Calculated properties

* AgInSSe in I212121: HSE06 theoretical E_g^dir 1.23 eV, theoretical band-gap energy (incl. SOC) 1.22 eV
* B4CoHf in Pbam: r2SCAN Hf 5d partial density of states at the Fermi level per eV per Hf atom 0.36, Co 3d partial density of states at the Fermi level per eV per Co atom 0.93, B 2p partial density of states at the Fermi level per eV per B atom 0.12
* BiBr2O2Sm in P4mm: r²SCAN+rVV10 in-plane (ab) electron effective mass 0.26 m0, m_e*[001] 0.40 m0
* Bi2Na3PuTe6 in C2/m: r²SCAN+rVV10 effective mass of electrons 14.00 m0
* CrF5Mg in P21/c: r²SCAN+U shear modulus G 40.5 GPa, modulus of elasticity in tension 97.5 GPa, Poisson's ratio ν 0.20, volumetric mass density 3.44 g cm⁻³, incompressibility K 51.5 GPa, universal anisotropy index A^U 1.2
* Ba3In4Pd4 in I-43m: r2SCAN Ba 5d partial density of states at the Fermi level per eV per Ba atom 0.46, Pd 4d partial density of states at the Fermi level per eV per Pd atom 0.17, In 5s partial density of states at the Fermi level per eV per In atom 0.057, In 5p partial density of states at the Fermi level per eV per In atom 0.68
* AlIn4Mg3 in I4/mmm: r2SCAN ω_p 8.31 eV, v_F,rms 12.7 ×10⁵ m/s, interconnect figure of merit ρλ 9.54 ×10⁻¹⁶ Ω m², ω_p,min 7.23 eV, highest plasma frequency ω_p in any direction 8.81 eV, ρ × λ (best axis) 8.64 ×10⁻¹⁶ Ω m²
* CoMg30O32Zn in P4/mmm: r²SCAN+U electron effective mass for density of states calculations 14 m0, N_c at 300 K 1.3e+21 per cm³, spacing of the two lowest conduction bands in the spin channel of the CBM 0.98 eV, energy offset to the CBM of the other spin channel 1.03 eV, hole effective mass m_p* 2.0 m0, m_dh* 2.5 m0
* AgCu5 in Cmmm: r2SCAN n(Cu 3d) per atom summed over filled states 9.8, barycentre of the filled part of the Cu 3d band referenced to the Fermi energy -2.88 eV, n(Ag 4d) per atom summed over filled states 9.8, barycentre of the filled part of the Ag 4d band referenced to the Fermi energy -5.47 eV
* NiRu6V5 in Immm: r2SCAN net magnetic moment μ 0.06 μB/atom
* AgSrZn in Imm2: r2SCAN stiffness matrix element C44 18.6 GPa, stiffness matrix element C55 22.7 GPa, stiffness matrix element C66 13.9 GPa
* As2GaPd7 in I4/mmm: r2SCAN stiffness matrix element C11 208 GPa, stiffness matrix element C12 139 GPa, stiffness matrix element C13 138 GPa, stiffness matrix element C33 194 GPa, stiffness matrix element C44 60.8 GPa, stiffness matrix element C66 66.7 GPa
* Fe4InZr in F-43m: r2SCAN volume-specific absorption cross-section σ_abs/V of a small sphere in H₂O (400–700 nm) 15 μm²/μm³, volume-specific absorption cross-section σ_abs/V of a small sphere in H₂O (700–1350 nm) 5.4 μm²/μm³
* Ag2MgSb in P4/mmm: r2SCAN ε_2 at 3 eV excluding the intraband (Drude) term 13, ε_2 at 5 eV excluding the intraband (Drude) term 5.2
* TlGeF3 in P21/m: r²SCAN+rVV10 shifted to the HSE06 gap long-wavelength index of refraction 1.82, clamped-ion dielectric permittivity ε(∞) 3.32, refractive index at 589 nm 1.87, double refraction at long wavelengths 0.070, birefringence Δn at 589 nm 0.095, ν_d 22
* Mg8IrZn2 in Imm2: r2SCAN Bader volume averaged over Mg sites 8.1 Å³, Bader volume averaged over Ir sites 56.6 Å³, Bader volume averaged over Zn sites 45.4 Å³